Computed values

Q: What does DFT-LDA give for polar orthorhombic ZrO2 (space group 29) with cation-site Al at 6.25% and compensating O vacancies on 1.56% of the O sublattice (ε = -1% (biaxial), (111) film, Zr30Al2O63 SQS supercell, uniform P reversal, oxygen moving across the cation planes via a Pbcm structure) (remark: not checked against measurements; the polar phase is strongly distorted)?
A: The switching barrier E_b is 117.0 meV per formula unit, the energy offset of the reversed-polarization state from the starting state, without dopant migration is 12.1 meV per formula unit and the P_s along c (ΔP/2) is 73.2 μC/cm².

Task: estimate the r2SCAN+rVV10 result for polar orthorhombic (Pca21) HfO2 with Ti on 12.5% of the cation sites ((001) growth plane, 0% biaxial strain, disorder represented by a single quasi-random Hf28Ti4O64 supercell).
Answer: average effective coordination number of Ti 6.1, average bond distance of Ti to its bonded neighbors 2.020 angstrom, average effective coordination number of Hf 6.8, average bond distance of Hf to its bonded neighbors 2.126 angstrom, average effective coordination number of O 3.4 and average bond distance of O to its bonded neighbors 2.109 angstrom

Q: What does r2SCAN+rVV10 give for a shorted capacitor of polar (Pca21) HfO2 (001) between Mo(110) electrodes (4 cation planes thick, bcc Mo strained to fit the film, abrupt single-domain model, polarization counted from cubic fluorite, planes counted from the interface that the polarization points away from) (remark: not checked against measurements)?
A: The mean net Bader charge on the cations of cation layer 1 is 2.45 e, the mean net Bader charge on the cations of cation layer 2 is 2.66 e, the mean net Bader charge on the cations of cation layer 3 is 2.65 e and the mean net Bader charge on the cations of cation layer 4 is 2.28 e.

Q: What does PBEsol + Landauer transport give for the Σ13 (31-40)[0001] symmetric tilt grain boundary in hcp Os (remark: the same calculation in r2SCAN missed its lab check)?
A: The areal resistance is 1.09 fΩ m², the mean electron reflectivity is 56.0 % and the areal Landauer conductance is 0.5118 ×10¹⁵ S/m².